Calculations on trigonal SrCuTeO<sub>6</sub> (space group No. 163) (+2.4% biaxial (0001) strain at constant perpendicular cell length) with r²SCAN yield a mean distance to the closest neighbouring atom of 2.010 angstrom, a smallest first-neighbour distance of tellurium of 1.934 angstrom and a longest center-to-vertex distance in the Te coordination polyhedron of 1.934 angstrom.
With r²SCAN, we obtain for η-AuSn<sub>4</sub> (space group No. 68) ([010]–[001] shear strain: +1.5%) a mean distance to the closest neighbouring atom of 2.892 angstrom, a smallest first-neighbour distance of tin of 2.892 angstrom and a longest center-to-vertex distance in the Sn coordination polyhedron of 3.069 angstrom.
Calculations on orthorhombic KTe (dipotassium ditelluride) (space group No. 55) (cell parameters taken from RbTe) with HSE06 yield a mean distance to the closest neighbouring atom of 3.221 angstrom and an average nearest-neighbor distance at the 11-coordinate K site of 3.864 angstrom.
Calculations on Zr2InN (space group P63/mmc) (+4.5% shear strain between [0001] and [1-100]) with r²SCAN yield a mean distance to the closest neighbouring atom of 2.454 angstrom, a smallest first-neighbour distance of nitrogen of 2.249 angstrom and a longest center-to-vertex distance in the N coordination polyhedron of 2.298 angstrom.